Computed values

With r2SCAN, we obtain for Ba on Zr's site in monoclinic ZrO2 (space group P21/c) an off-centre displacement of the Ba atom at charge +2 of 0.71 Å.